First-principles data

[r2SCAN meta-GGA] ordered W₀.₅Mo₀.₅Si₂, (100)-oriented film, about 9 Å thick ({110} on the underlying tetragonal axes), with Nb for the outermost Mo: DOS within ~0.2 eV of E_F = 0.422 states/eV per atom